Formula & Symmetry & System & Theory & Remark & Result \\
\hline
Sr-Mg-Ag-Sn compound SrMgAgSn$_{2}$ & I$\bar{4}$m2, No. 119 & - & r2SCAN+D3(BJ) & - & volume per atom 26.0 Å³/atom \\
Ba-Zn-In-Ga compound Ba$_{2}$Zn$_{3}$In$_{4}$Ga & C222, No. 21 & - & OFR2 & - & electronic density of states near the Fermi level (within about 0.4 eV) 0.383 states/eV per atom \\
NaAcPb2Se4 & I-4m2 & - & r²SCAN & - & heat of formation -1.34 eV/atom \\
Ta-W-Mo compound Ta$_{3}$W$_{2}$Mo & Cmmm, No. 65 & - & PET-OMAD-S (machine-learned potential) & - & volume per atom 16.5 Å³/atom \\
zirconium iridium boride Zr$_{2}$Ir$_{6}$B & Fm$\bar{3}$m, No. 225 & (1 1 1)-oriented surface, slab thickness = 13.9 Å & GGA-PBEsol & - & γ$_{surf}$ 2.69 J/m2 \\
Fe2P2O7 & C2/m & neutral O vacancy (site 3 of 3), 33-atom cell & r²SCAN & - & M$_{tot}$ per cell 24 μ_B; largest atomic spin magnetic moment 3.611 μ_B \\
gold tin antimonide Au$_{3}$SnSb$_{2}$ & I4/mmm, No. 139 & Ga incorporated on the Sn sublattice, 1 out of 5 & PET-OMAD-S (machine-learned potential) & - & substitution energy 0.13 eV \\
potassium antimonide K$_{3}$Sb$_{2}$ & C2/c, No. 15 & (1 1 0)-oriented surface, slab thickness = 12.9 Å & r²SCAN & - & mean nearest-neighbor separation 3.242 Å; separation of the film's two opposite outermost atomic planes 10.88 Å; minimum atomic pair distance r$_{min}$ 2.764 Å \\
Ru6CoCuAl8 & P4/mmm & neutral Co-on-Ru antisite (site 3 of 4), 32-atom cell & r²SCAN & - & average outward movement of the atoms coordinating the defect site -0.020 Å; maximum host-atom displacement 0.046 Å \\
Na3GaI4 & I4/mmm & (100) surface, 16.0 Å film & HSE06 & - & γ$_{surf}$ 0.09 J/m2 \\
AuGa & Pnma & (110) surface, 9.3 Å film & LDA & - & work function Φ 4.59 eV \\
scandium manganese germanide ScMnGe & P4/nmm, No. 129 & - & BEEF-vdW & - & electronic density of states near the Fermi level (within about 0.2 eV) 0.639 states/eV per atom; degree of spin polarisation around E$_{F}$ -13.90 %; largest atomic spin magnetic moment 2.173 μ_B \\
Mo2SSe2Te & P-6m2 & neutral Mo vacancy (next to 3 Se and 3 Te), 36-atom cell & r²SCAN & - & calculated gap between the highest occupied and lowest unoccupied levels 0.000 eV \\
Ti-Co compound TiCo$_{5}$ & Cmmm, No. 65 & (1 0 0)-oriented surface, slab thickness = 7.0 Å & LDA & doubtful & magnetic moment per atom 1.00 Bohr magnetons per atom \\
MgSc3S & Pm-3m & Mn substituting for Mg, 1 in 8 & SOGGA & - & degree of spin polarisation around E$_{F}$ -3.78 %; M$_{tot}$ per cell 3.296 μ_B; largest atomic spin magnetic moment 3.798 μ_B \\
sodium osmium oxide NaOsO$_{3}$ & Pnma, No. 62 & (1 0 0)-oriented surface, slab thickness = 5.4 Å & r²SCAN & - & work function Φ 4.77 eV \\
ordered Mg$_{0.5}$Cd$_{0.25}$Hg$_{0.25}$Te & P3m1, No. 156 & - & SOGGA & - & electron band mass 0.06 m₀ \\
Mg3AuN & Pm-3m, no. 221 & neutral Mg interstitial, 40-atom host supercell, chemical potentials taken from the elemental phases & rev-vdW-DF2 & doubtful: it includes the strain energy of another functional's geometry & ΔE$_{f}$ 2.89 eV \\
Mg-Ti-Au compound Mg$_{2}$TiAu$_{3}$ & P4/mmm, No. 123 & (1 1 0)-oriented surface, slab thickness = 8.9 Å & HSE06 & - & work function Φ 4.02 eV \\
PtPdTeSe$_{3}$ & Pc, No. 7 & neutral Se-site vacancy (site 1 of 3), 24-atom supercell & HSE06 & - & electronic density of states near the Fermi level (within about 0.4 eV) 0.177 states/eV per atom \\
vanadium germanide VGe$_{2}$ & I4/mmm, No. 139 & (1 0 0)-oriented surface, slab thickness = 8.1 Å & WC & - & work function Φ 4.33 eV \\
Rh-Pt compound RhPt$_{3}$ & P4/mmm, No. 123 & (1 1 0)-oriented surface, slab thickness = 5.8 Å & TASK & - & work function Φ 5.28 eV \\
Ru-Co-Ni compound Ru$_{2}$Co$_{3}$Ni & P3m1, No. 156 & (11$\bar{2}$0)-oriented surface, slab thickness = 5.2 Å & HSEsol & doubtful & work function Φ 4.46 eV \\
In$_{2}$GeSTe$_{2}$ & I4mm, No. 107 & O incorporated on the S sublattice, 1 out of 5 & HSE06 & - & electronic density of states near the Fermi level (within about 0.4 eV) 0.246 states/eV per atom \\
Pd-Cu-Ga compound PdCuGa & - & (100) surface slab, ≈8 Å thick, Cu → Pt substitution at the outermost Cu sites & GGA-PBEsol & - & mean nearest-neighbor separation 2.530 Å; separation of the outermost nuclei along the surface normal 6.566 Å; nearest-neighbour distance from a substitution site to the rest of the slab 2.478 Å \\
Sr2Pd3AgBi4 & P-4m2 & neutral Pd-on-Bi antisite (site 3 of 3), 30-atom cell, from the pure elements & BEEF-vdW & doubtful: it includes the strain energy of another functional's geometry & ΔE$_{f}$ 0.82 eV \\
Sc-Pd compound ScPd & - & (110) surface slab, ≈9 Å thick, Sc → Zr substitution at the outermost Sc sites & r²SCAN & - & electronic density of states near the Fermi level (within about 0.2 eV) 0.842 states/eV per atom \\
thallium selenide Tl$_{2}$Se$_{3}$ & C2/c, No. 15 & (0 1 0)-oriented surface, slab thickness = 6.3 Å & r²SCAN & - & γ$_{surf}$ 0.16 J/m2 \\
chromium platinum arsenide CrPt$_{5}$As & P4/mmm, No. 123 & neutral Pt-site vacancy (12-fold site), 28-atom supercell & PBEsol+DMFT & - & highest long-lived on-site d-electron moment in the paramagnetic (PM) phase 3.583 μ_B; largest unscreened (instantaneous) d-shell local moment 3.806 μ_B \\
LiFeSn2O6 & C2/c & (001) surface, 5.5 Å film & r2SCAN+rVV10 & not the ground state & magnetic moment per atom 0.50 Bohr magnetons per atom \\
W-Rh compound WRh & P4/mmm, No. 123 & - & GGA-PBEsol & - & electronic density of states near the Fermi level (within about 0.2 eV) 0.485 states/eV per atom; average v$_{F}$ 7.307 10⁵ m/s \\
ordered Cs$_{0.2}$Rb$_{0.8}$F & C2/m, No. 12 & (1 0 0)-oriented surface, slab thickness = 5.8 Å & HSE06 & - & CBM depth below vacuum 1.23 eV \\